Co4 Nb1 Si4 V3 (Pm) | PET-OMat-S (machine-learned potential) (remark: without LO-TO splitting) | ω_max(Γ): 449 1/cm